DFT results

Q: What does HSE12s give for the point defect V(Mo)^× (3-fold site) in TaMoC2 (space group #174) (simulation box of 36 atoms)?
A: The density of states within about 0.4 eV of the Fermi level is 0.229 states/eV per atom.

Q: What does SOGGA give for the point defect Y(i)^× in YPtSi (space group #62) (simulation box of 24 atoms)?
A: The density of states within about 0.4 eV of the Fermi level is 0.397 states/eV per atom.

Task: estimate the GGA-PBEsol result for Sn substituting for Ge in TaGe (space group P213) (1 in 16).
Answer: density of states within about 0.4 eV of the Fermi level 0.382 states/eV per atom

Q: What does DFT-LDA give for V10Ge7 (space group #162)?
A: The density of states within about 0.4 eV of the Fermi level is 0.816 states/eV per atom.

Task: estimate the GGA-PBEsol result for the point defect Bi(Ti) in MAX-phase Ti2GaN (1/16 substitution).
Answer: density of states within about 0.4 eV of the Fermi level 0.467 states/eV per atom

Q: What does LAK give for the point defect Pt(Sn)^× in Ta6PtSn (space group #200) (simulation box of 32 atoms)?
A: The density of states within about 0.4 eV of the Fermi level is 0.870 states/eV per atom.

Q: What does rev-vdW-DF2 give for SnPd7Te8 (space group #8) (pair in the far arrangement)?
A: The density of states within about 0.4 eV of the Fermi level is 0.552 states/eV per atom.

Task: estimate the N12 result for Ni8Cu3 (space group C2/m).
Answer: density of states within about 0.4 eV of the Fermi level 1.464 states/eV per atom, spin polarisation near the Fermi level -40.10 % and largest spin moment on one atom 0.505 μB

Task: estimate the OFR2 result for Sc8Ni6InSn (space group #10).
Answer: density of states within about 0.4 eV of the Fermi level 0.674 states/eV per atom

Task: estimate the GGA-PBEsol result for Ta2Ti3C5 (space group #166).
Answer: density of states within about 0.4 eV of the Fermi level 0.270 states/eV per atom

Task: estimate the HSE06 hybrid DFT result for Sr3Pd4Sn7 (space group P-1).
Answer: density of states within about 0.4 eV of the Fermi level 0.374 states/eV per atom

Q: What does HISS give for the point defect V(Au)^× in Sr2Au3Ga6 (space group #157) (simulation box of 33 atoms)?
A: The density of states within about 0.4 eV of the Fermi level is 0.333 states/eV per atom.

Task: estimate the HSE06 hybrid DFT result for the point defect Ga(Si) (next to 6 Hf and 2 Si) in C49 hafnium disilicide (space group #63) (5% Ga doping).
Answer: density of states within about 0.4 eV of the Fermi level 0.181 states/eV per atom

Task: estimate the r2SCAN meta-GGA result for the point defect Cu(Ti)^× (next to 5 Al, 7 Cu and 4 Ti) in TiCuAl (space group #38) (simulation box of 36 atoms).
Answer: density of states within about 0.4 eV of the Fermi level 0.536 states/eV per atom, spin polarisation near the Fermi level -3.23 %, net spin moment of the cell 12.86 μB and largest spin moment on one atom 1.166 μB

Task: estimate the r²SCAN+D3(BJ)-ATM result for the point defect Ga(Pt)^× in Ba2Pt6GaGe (space group #166) (simulation box of 30 atoms).
Answer: density of states within about 0.4 eV of the Fermi level 0.378 states/eV per atom

Task: estimate the GGA-PBEsol result for Hf2AuSi2 (space group #127).
Answer: density of states within about 0.4 eV of the Fermi level 0.389 states/eV per atom